{"formula": "rhombohedral bismuth aluminum iron oxide Bi₂AlFeO₆", "sg": "R3", "case": "[0001] axis strained uniaxially by +1.5%", "xc": "GGA-PBEsol", "remark": "not the ground state", "volume [Å^3/atom]": 11.9}